First-principles data

| crystal | space group | system | theory | Seebeck coefficient at 900 K (doping 1e+18 per cm³) [μV/K] | Seebeck coefficient at 900 K (doping 1e+19 per cm³) [μV/K] | Seebeck coefficient at 900 K (doping 1e+20 per cm³) [μV/K] | Seebeck coefficient at 900 K (doping 1e+21 per cm³) [μV/K] |
|---|---|---|---|---|---|---|---|
| hexagonal As4Ba3P2Sr3 | P-62m | hole-type charge carriers | HSE06+SOC | 321 | 430 | 247 | 96 |